First-principles data

compound & space group & system & method & result \\
\hline
Sc$_3$SbIn$_2$F$_{14}$ & Imm2, #44 & - & PBEsol & median energy of optical excitations 7.458 eV; hole conductivity effective mass (directional harmonic mean) 1.459 m₀ \\
MgGaSiN3 & Cc & -1% biaxial strain in the (001) plane & r2SCAN & calculated smallest valence-to-conduction band gap at the same k-point 4.385 eV \\